{"formula": "Mg2La3In", "sg": "P4/mmm", "xc": "r2SCAN", "directionally averaged bare plasma frequency [eV]": 3.085, "ω_p (basal plane) [eV]": 2.966, "ω_p ∥ c [eV]": 3.311, "direction-averaged resistivity scaling figure of merit (ρ_0λ) [10⁻¹⁶ Ω m²]": 17.12, "basal-plane ρλ [10⁻¹⁶ Ω m²]": 17.36, "ρλ along the c-axis [10⁻¹⁶ Ω m²]": 16.66}
{"formula": "Ni1 Rh2 Zn3", "sg": "P4/mmm", "case": "fixed NiAu2Zn3 cell", "xc": "r2SCAN", "remark": "doubtful", "directionally averaged bare plasma frequency [eV]": 4.989, "ω_p (basal plane) [eV]": 5.277}
{"formula": "ordered Zr0.5Ti0.5V2", "sg": "F-43m", "xc": "PBEsol", "directionally averaged bare plasma frequency [eV]": 4.083, "direction-averaged resistivity scaling figure of merit (ρ_0λ) [10⁻¹⁶ Ω m²]": 7.218, "ν (Hill average)": 0.489}
{"formula": "Ba1 Cd2", "sg": "Fd-3m", "xc": "PBEsol", "directionally averaged bare plasma frequency [eV]": 4.044, "direction-averaged resistivity scaling figure of merit (ρ_0λ) [10⁻¹⁶ Ω m²]": 12.75, "ν (Hill average)": 0.328, "longitudinal wave speed c_L in a polycrystal [km s⁻¹]": 2.745, "polycrystalline transverse sound velocity [km s⁻¹]": 1.389, "Θ_D (elastic) [K]": 151.2}
{"formula": "Ga3 La1 Ru2", "sg": "P6/mmm", "xc": "r2SCAN", "directionally averaged bare plasma frequency [eV]": 3.799, "ω_p (basal plane) [eV]": 2.975, "ω_p ∥ c [eV]": 5.058, "direction-averaged resistivity scaling figure of merit (ρ_0λ) [10⁻¹⁶ Ω m²]": 13.99, "basal-plane ρλ [10⁻¹⁶ Ω m²]": 20.35, "ρλ along the c-axis [10⁻¹⁶ Ω m²]": 8.611}
{"formula": "Cu4 Hf1 Ir1", "sg": "F-43m", "xc": "PBEsol", "directionally averaged bare plasma frequency [eV]": 3.578, "direction-averaged resistivity scaling figure of merit (ρ_0λ) [10⁻¹⁶ Ω m²]": 11.12, "ν (Hill average)": 0.335, "longitudinal wave speed c_L in a polycrystal [km s⁻¹]": 4.780, "polycrystalline transverse sound velocity [km s⁻¹]": 2.384, "Θ_D (elastic) [K]": 339.6}
{"formula": "TiNi4Ga", "sg": "F-43m", "xc": "PBEsol", "directionally averaged bare plasma frequency [eV]": 3.002, "direction-averaged resistivity scaling figure of merit (ρ_0λ) [10⁻¹⁶ Ω m²]": 13.76, "ν (Hill average)": 0.319, "longitudinal wave speed c_L in a polycrystal [km s⁻¹]": 6.109, "polycrystalline transverse sound velocity [km s⁻¹]": 3.148, "Θ_D (elastic) [K]": 460.4}
{"formula": "MoRh2Al", "sg": "I4/mmm", "xc": "r2SCAN", "remark": "doubtful", "directionally averaged bare plasma frequency [eV]": 4.248, "ω_p (basal plane) [eV]": 3.946, "ω_p ∥ c [eV]": 4.795, "direction-averaged resistivity scaling figure of merit (ρ_0λ) [10⁻¹⁶ Ω m²]": 11.81, "basal-plane ρλ [10⁻¹⁶ Ω m²]": 12.30, "ρλ along the c-axis [10⁻¹⁶ Ω m²]": 10.94}
{"formula": "Ag1 Al5", "sg": "P1", "xc": "PBEsol", "directionally averaged bare plasma frequency [eV]": 9.412, "direction-averaged resistivity scaling figure of merit (ρ_0λ) [10⁻¹⁶ Ω m²]": 7.037}
{"formula": "Ca1 In1 La2 N1", "sg": "P4/mmm", "case": "fixed SrLa2InN cell", "xc": "r2SCAN", "remark": "doubtful", "directionally averaged bare plasma frequency [eV]": 1.923, "ω_p (basal plane) [eV]": 1.948, "ω_p ∥ c [eV]": 1.873}
{"formula": "Ag2 Si1 Sn1 Sr1", "sg": "I4mm", "case": "fixed SrMg2SnSi cell", "xc": "PBEsol", "directionally averaged bare plasma frequency [eV]": 4.873, "ω_p (basal plane) [eV]": 4.438, "ω_p ∥ c [eV]": 5.643, "direction-averaged resistivity scaling figure of merit (ρ_0λ) [10⁻¹⁶ Ω m²]": 16.91, "basal-plane ρλ [10⁻¹⁶ Ω m²]": 20.23, "ρλ along the c-axis [10⁻¹⁶ Ω m²]": 12.73}
{"formula": "Au1 Cu2 La3", "sg": "P4/mmm", "xc": "r2SCAN", "directionally averaged bare plasma frequency [eV]": 5.134, "ω_p (basal plane) [eV]": 5.338, "ω_p ∥ c [eV]": 4.699, "direction-averaged resistivity scaling figure of merit (ρ_0λ) [10⁻¹⁶ Ω m²]": 11.28, "basal-plane ρλ [10⁻¹⁶ Ω m²]": 10.49, "ρλ along the c-axis [10⁻¹⁶ Ω m²]": 13.29}